Simulation summary

formula  space group  case  method  remark  result
gaseous LuMe2⁺  -  singlet, cation of: dimethyllutetium  ωB97X-D3(BJ)  -  E_ZPE 1.834 eV
clean α-Al2O3(0001) slab  -  C atom (bonded to H, O and 2 C) of intact adsorbed iPrOH, θ = 0.73 nm⁻²  HSE06 ΔSCF on r2SCAN+rVV10 geometries  -  C 1s BE (vs. E_vac of the adsorbate-free surface, one-point calibration to experiment) 292.88 eV
orthorhombic LaZn2  Imma  r2SCAN-relaxed structure, a < c < b  r2SCAN + spin-orbit coupling  -  G/A (ballistic) across (001) 0.468 ×10¹⁵ S/m²; G/A (ballistic) across (100) 0.509 ×10¹⁵ S/m²; G/A (ballistic) across (010) 0.520 ×10¹⁵ S/m²; G/A (ballistic) across (110) 0.540 ×10¹⁵ S/m²; G/A (ballistic) across (101) 0.501 ×10¹⁵ S/m²; G/A (ballistic) across (011) 0.506 ×10¹⁵ S/m²
single interstitial La atom in a-SiOCN:H with 11% H  -  ground-state site in each structural model, averaged over models  DD-PBE0 on r2SCAN geometries  not checked against measurements; the glass is a bond-switching model  charge-state transition level (+3/+1) referenced to the VBM 2.50 eV
orthorhombic Na2In  C2221  r2SCAN-relaxed structure, a < c < b  r2SCAN + spin-orbit coupling + Boltzmann transport with a constant mean free path  not checked against measurements; its Fermi surface is small, so slight doping could change this greatly  transverse ordinary magnetoresistance Δρ/ρ_0 (three-axis mean, B × mean free path = 100 T·nm) 4.3 %; transverse ordinary magnetoresistance Δρ/ρ_0 (three-axis mean, B × mean free path = 1000 T·nm) 200 %; orbital LMR at B × MFP = 100 T nm (mean of three axes) 0.63 %; orbital LMR at B × MFP = 1000 T nm (mean of three axes) 6.0 %
As_Pt defect 4.0 Å beneath the Si-terminated (011) surface of PtSi  -  b < a < c setting  r2SCAN+rVV10 on rescaled rev-vdW-DF2 geometries  the same calculation in rev-vdW-DF2 missed its lab check on pure metals  substitution energy E_sub with AsH3 gas minus 3/2 H2 as the As reservoir and solid Pt as the Pt reservoir 2.87 eV
ligand-exchange pathway from MoF6 + AlH(CH3)2 to MoHF5 + Al(CH3)2F in the gas phase  -  -  r2SCAN-D4//ωB97X-D3(BJ)  not checked against measurements  singlet TS enthalpy at 298 K with respect to the isolated reactants (step 2 of 2) -104.8 kJ/mol
monoclinic gallium oxide  -  Mg_Ga center, charge 0, spin 1/2, on the Ga site with 6 O at a mean 2.00 Å, about C1 symmetry, nucleus: Ga with 6 O at 1.93 to 2.09 Å, 2.09 Å from the atom with the most spin  r2SCAN on HSE06 geometries  -  ⁶⁹Ga quadrupole coupling constant 16.9 MHz; spin density integrated over the atom's Voronoi cell -0.006 electrons
amorphous InGaZnO4 with 6.9 OH per nm²  -  Zn atom (bonded to 2 Cl, and to 2 O of the surface) of intact adsorbed ZnCl2, coverage 0.86 per nm²  r2SCAN+rVV10  one small patch, and a learned potential made the glass; the surface is metastable, as it has a lower form; a bond of the surface opens  shortest Zn–Cl bond length 2.23 Å; longest Zn-Cl bond distance 2.27 Å; minimum adsorbate–substrate bond length d(Zn–O) 1.93 Å; max. Zn-O bond length (adsorbate-substrate) 2.11 Å; height above the topmost non-hydrogen atom of the adsorbate-free surface -0.8 Å
the reaction cyclo[C(CH2CH3)CH2CH2CH2CHCH]* → cyclo[C(CH2CH3)CH2CH2CHCHCH]* + H* on Ru(0001)  -  -  rev-vdW-DF2  -  C–H distance in the transition state, breaking bond 1.43 Å; ν‡ (magnitude of the imaginary frequency, fixed slab) 705 cm⁻¹; q_ads(TS), net Bader charge -0.29 e; ZPVE correction to the forward barrier height -0.10 eV
anatase TiO2 with 2 W_Ti + 1 Ti vacancy per 8 f.u.  -  energetically preferred among sampled configurations, mechanically free, P2 structure, axes a ≤ b of the anatase parent cell  PBEsol  the same calculation in PBEsol on the r2SCAN+rVV10 structure missed its lab check  electronic dielectric constant along a 6.09; high-frequency dielectric constant along b 6.09; optical dielectric constant along the c axis 5.57
monoclinic HfO2  P21/c  Ni on Hf's site, net spin 2 μB at charge +2 and 1 μB at charge +1  r²SCAN  the same atoms are lower as another defect; one charge would lose its carrier to a band; the host also self-traps holes; from an extrapolated curve; such barriers missed their lab check, and real ones can be far lower  classical hole capture barrier at charge +1 from the configuration coordinate diagram 0.28 eV; non-radiative hole-capture barrier by Marcus theory, starting from charge state +1 0.28 eV
S at the Σ11 (113)[1-10] symmetric tilt grain boundary in fcc Cu  -  substitutional at Cu site, 3.14 solute atoms/nm²  LAK + Landauer transport  the same calculation in r2SCAN missed its lab check on pure metals' clean boundaries; may not be converged  RA_doped − RA_clean 0.434 fΩ m²; resistance–area product (RA) 0.501 fΩ m²; average reflection probability R 36.1 %; Landauer–Büttiker conductance per unit area 0.7216 ×10¹⁵ S/m²
shorted capacitor of wurtzite Al0.67Sc0.33N (0001) on Ti-ended TiN(111) and under Ru(0001)  -  8 cation planes thick, ordered alloy with zigzag chains of the rarer cation, rock-salt TiN and hcp Ru strained to fit the film, abrupt single-domain model, polarized toward the top interface  TASK on r2SCAN+rVV10 geometries  not checked against measurements; the bottom electrode is strained by up to 5.6%  normal component of the electric field within the film (negative if directed against the polarisation) 6.2 MV/cm
polar orthorhombic (Pca21) HfO2 with Al on 12.5% of the cation sites and Nb on 12.5% of the cation sites  -  fully relaxed, one Hf24Al4Nb4O64 special quasirandom structure (SQS), single-domain, x_1 along the long axis and x_3 along P, with P referenced to fluorite  r2SCAN+rVV10  not checked against measurements  elastic stiffness constant C44 78 GPa; elastic stiffness constant C55 48 GPa; elastic stiffness constant C66 97 GPa
clean (0001) surface of β-Si3N4  -  Cl atom (bonded to Si of the surface; Cl-surface Si 2.02 Å; one of 3 alike) of the adsorbed product of the step HfCl3* → HfCl2* + Cl* (earlier: HfCl4 dissociates at its bond to Cl), θ = 0.67 nm⁻²  r2SCAN ΔSCF on r2SCAN+rVV10 geometries  its lab check passed, but had no case like this; the surface is metastable, as it has a lower form; the product may have lower forms  Cl 2p3/2 BE (vs. E_vac of the adsorbate-free surface, one-point calibration to experiment) 204.54 eV
the gas-phase dissociative ionization e⁻ + Ru(EtCp)Et(CO)2 → RuEt(CO)2 + EtCp⁺ + 2 e⁻  -  -  PBE0-D3(BJ)//ωB97X-D3(BJ)  not checked against measurements; a ground state's spin is unsure  thermochemical reaction threshold ΔE(0 K) 11.44 eV
aqueous cleavage of the Si-As bond of SiH2(OH)-AsH2 (a cluster model of arsenic-doped silicon) by HF  -  extra explicit waters: 3, etchant: 1 M, mechanism: associative  DLPNO-CCSD(T)/CBS//B3LYP-D4 plus ωB97M-V/SMD solvation  this method missed its lab check  overall free-energy barrier ΔG‡ (25 °C, largest climb from the reactants or any earlier minimum) 70.8 kJ/mol; log₁₀(k_TST/s⁻¹) per bond (25 °C, [etchant] = 1 M) 0.4
aluminum arsenide  -  Fe_Al center  r²SCAN  -  shortest Fe–As bond length, q = 0 2.44 Å; displacement of Fe from the lattice site in charge state 0 0.02 Å; shortest Fe–As bond length, q = -1 2.44 Å; displacement of Fe from the lattice site in charge state -1 0.03 Å
one Fe adatom on unsupported graphene with a tri-vacancy  -  -  r2SCAN+rVV10  this method missed its lab check  binding energy at the global-minimum site with respect to the free atom, positive if bound 6.48 eV; formation energy at the most stable site, referenced to bulk Fe -1.59 eV; ΔE at the most stable site, relative to an adatom on the defect-free sheet -5.82 eV
elementary step Hf(NH)Br2* → Hf(NH)Br* + Br* at the Hf/N-terminated (100) surface of HfN  -  -  RPBE//rev-vdW-DF2  the program warned about an electronic state  intrinsic activation energy of the surface step, from the adsorbed reactant 0.40 eV
reaction Pt(CH3)3Cp(g) + 2 H2(g) → Pt(s) + CpH(g) + 3 CH4(g)  -  -  optB88-vdW//rev-vdW-DF2  this method missed its lab check, putting depositions too far uphill  reaction energy (electronic) -3.33 eV; Δ_rG at 200 °C, p_i = 1 bar for every gas -3.71 eV; Δ_rG at 300 °C, p_i = 1 bar for every gas -3.83 eV; Δ_rG at 400 °C, p_i = 1 bar for every gas -3.94 eV
gas-phase reaction Te(tBu)2 + HF → Te(tBu)F + isobutane  -  -  ωB97M-V//PBE0-D3(BJ)  not checked against measurements  enthalpy change of the reaction at 298 K -6.2 kJ/mol; Gibbs free energy of reaction at 298 K and 1 bar -18 kJ/mol; Gibbs free energy of reaction at 500 K and 1 bar -26 kJ/mol; Gibbs free energy of reaction at 700 K and 1 bar -34 kJ/mol
F on O's site in amorphous In-Ga oxide (In:Ga = 1:2)  -  at an O site originally bonded to Ga at 1.89 Å, Ga at 2.10 Å, In at 2.21 Å, In at 2.24 Å, Fermi level at the conduction band minimum, against ½F2 and ½O2  DD-PBE0  a learned potential made the glass; not checked against measurements; one site in one model; includes a lasting rearrangement of the glass  ΔE_f (charge -1) -0.02 eV
gas-phase electron-impact dissociative ionization CHFClI + e⁻ → H⁺ + CFClI + 2e⁻  -  -  ωB97M-V//ωB97X-D3(BJ)  -  thermochemical reaction threshold ΔE(0 K) 17.51 eV
gas-phase reaction Rh(MeCp)(chd) + NH3 → Rh(NH2)(chd) + MeCpH  -  chd: 1,3-cyclohexadiene  PBE0-D3(BJ)  not checked against measurements; the saddle lies below the separated products; the barrier from the reactants' complex may be much higher  single-step enthalpy of the transition state relative to separated reactants at 298 K 149.0 kJ/mol; activation entropy at 298 K and 1 bar for a single step, relative to separated reactants -151 J/(mol K)
amorphous TiO2  -  one Ar atom, at one cell's bottleneck, in a ring of 5 Ti and 5 O atoms, centred 1.62 Å from the nearest atom of the undisturbed glass, closest contact Ar to O 2.44 Å, at the transition state  r2SCAN+rVV10  a learned potential made the glass; bonds of the glass change  Bader effective charge of argon 0.01 e; maximum displacement d_max of any glass atom 0.88 Å; E_strain (glass) 1.80 eV
adsorbed MoO2Cl2 on tetragonal MoSi2(112) (Si termination, 7.3 H/nm² preadsorbed)  -  surface cell area 1.24 nm²  rev-vdW-DF2  this method missed its lab check on clean surfaces; the surface itself rearranges; the layer rearranges into a higher form than its reference, and a lower one may exist; an adsorbed state may be short-lived; it may split as it lands  energy of adsorption (negative = exothermic) -2.62 eV; change in adsorption energy relative to the clean surface (positive = weaker binding) 0.35 eV
As in place of one Rh atom 3.3 Å below the Si-terminated MnP-type RhSi(011) surface  -  axes b < a < c  RPBE on rescaled rev-vdW-DF2 geometries  the same calculation in rev-vdW-DF2 missed its lab check on pure metals; a whole plane shifted sideways, so it may depend on the slab's size  substitution energy E_sub with AsH3 gas minus 3/2 H2 as the As reservoir and solid Rh as the Rh reservoir 2.66 eV
monoclinic HfO2(010) slab contacted on both sides by TiN(001), with a surplus of 7.5 O atoms nm⁻²  -  O vacancy (1.6 Å into the monoclinic HfO2(010) from the electrode's outer plane; nearest its centre are Hf at 2.1 Å, Ti at 2.1 Å and O at 2.2 Å) in a stack  PBEsol on r2SCAN geometries  atoms' shifts narrowly missed their lab check; one small model of the interface; a lower structure may be missing  change in initial-state N 1s binding energy caused by the defect at one atom 3.1 Å from its centre 0.14 eV; change in initial-state Hf 4f binding energy caused by the defect at one atom 3.1 Å from its centre -0.02 eV; change in initial-state Ti 2p binding energy caused by the defect at one atom 3.2 Å from its centre 0.10 eV; change in initial-state O 1s binding energy caused by the defect at one atom 3.2 Å from its centre 0.14 eV; change in initial-state Ti 2p binding energy caused by the defect at one atom 3.4 Å from its centre 0.11 eV
silicon  -  H_i-V_Si associate, lowest-energy configuration for each charge state  DD-r2SCAN  the spin is unsure  charge-state transition level (0/-1) referenced to the VBM 0.74 eV; pressure coefficient of the energy separation from the VBM up to the (0/-1) level 8 meV/GPa; rate of change with pressure of E_C − E_T for the (0/-1) level -25 meV/GPa
cubic boron nitride  No. 216  zinc-for-boron substitution, -1 charge state, 1 × 10²⁰ defects per cm³, excluding phonon scattering by free carriers  PBEsol (partly with r2SCAN force constants) + T-matrix and Boltzmann transport  the same calculation in r2SCAN missed its lab check on dopants that give free carriers; the defect's scattering is probably a little low  average defect scattering rate of 3 THz phonons from the force-constant difference alone 0.061 ns⁻¹; average defect scattering rate of 4 THz phonons from the force-constant difference alone 0.20 ns⁻¹; average defect scattering rate of 6 THz phonons from the force-constant difference alone 1.2 ns⁻¹; average defect scattering rate of 8 THz phonons from the force-constant difference alone 5.7 ns⁻¹; average defect scattering rate of 12 THz phonons from the force-constant difference alone 100 ns⁻¹; average defect scattering rate of 16 THz phonons from the force-constant difference alone 120 ns⁻¹